{"compound": "Wulff shape of monoclinic (P21/c) ZrO2", "system": "bare, built from the faces (-101), (-111), (001), (010), (011), (100), (101), (110), (111)", "method": "r²SCAN+rVV10", "remark": "not checked against measurements", "area share of the (-111) faces [%]": 45, "area share of the (111) faces [%]": 32, "area share of the (001) faces [%]": 7, "area share of the (100) faces [%]": 3, "area share of the (010) faces [%]": 8, "area share of the (-101) faces [%]": 2}
{"compound": "the Wulff shape of monoclinic (P21/c) Hf0.5Zr0.5O2", "system": "with water at a chemical potential of -1.5 eV from a free molecule's energy at 0 K, built from the faces (-101), (-111), (001), (010), (011), (100), (101), (110), (111)", "method": "r²SCAN+rVV10", "remark": "not checked against measurements", "area share of the (-111) faces [%]": 31, "area share of the (111) faces [%]": 23, "area share of the (001) faces [%]": 10, "area share of the (100) faces [%]": 6, "area share of the (010) faces [%]": 6, "area share of the (-101) faces [%]": 3}